DFT results

formula	symmetry	system	theory	result	measured
ThZnSiO	P4/nmm	-	HSE06	calculated band gap 0.00 eV	-
Co4FeTiGe2	I41/amd	-	r2SCAN	volume 11.9 Å³/atom	-
NiHfO3	R3c	-	r2SCAN+U	shear modulus 85 GPa; Young's modulus 223 GPa	-
ScTiBe2Ge2	P-3m1	spin-orbit: if heavy	phonons alone in r2SCAN, at 300 K	phonon-limited resistivity at 300 K 19.16 μΩ cm; mean free path of electrons at 300 K in r2SCAN, with any correction for spin-orbit coupling 8.2 nm	-
TeSe	P3221	-	evGW0	calculated band gap 1.22 eV	Se0.5Te0.5 (alloy, P3121): optical gap = 0.75 eV (approximate, nominal composition, optical absorption)
Ni19Li2Si6O32	C2/m	-	r2SCAN	formation energy -1.79 eV/atom	-
TaSn2Se2	Fmm2	-	r2SCAN	contrast of the reflectance between polarisations at 633 nm 27 points	-
Er4Pt3Ga	Pmm2	-	r2SCAN	volume 21.6 Å³/atom	-
Sc2AlN	P63/mmc	-	r2SCAN	bulk modulus 113 GPa	-
Mo4Lu2O15	P21/c	-	Boltzmann equation in r2SCAN	share of the lattice thermal conductivity that is tunnelling between modes at 300 K by the Boltzmann equation in r2SCAN 37.22 %; ratio of the best direction's lattice thermal conductivity to the worst's at 300 K by the Boltzmann equation in r2SCAN 1.37; lattice thermal conductivity in its worst direction at 300 K by the Boltzmann equation in r2SCAN 1.00 W/(m K); mean width of the phonons, as a share of their frequency, at 300 K by the Boltzmann equation in r2SCAN 4.34 %; mean lattice thermal conductivity at 300 K by the Boltzmann equation in r2SCAN 1.23 W/(m K)	-
Ge4Se3S	R3m	temperature: 600, bands: hse06, carriers: holes, doping: 19	AMSET without the carriers' screening of phonons (r2SCAN's bands fitted to HSE06's, with spin-orbit coupling)	Seebeck coefficient with 10¹⁹ holes per cm³ at 600 K by AMSET 55 μV/K; peak power factor with holes at 600 K by AMSET 25.0 μW/(cm K²); peak power factor with holes at 600 K by AMSET along the best axis 38.2 μW/(cm K²); ratio of the best axis's peak power factor with holes at 600 K by AMSET to the worst axis's at that doping 158.2; peak figure of merit with holes at 600 K for an assumed lattice 0.82	-
Ti4BiSr2KO12	Pmm2	-	r2SCAN, an upper bound	depth of the polar well 32.8 meV per atom; barrier to reversing the polarisation 32.8 meV per atom	-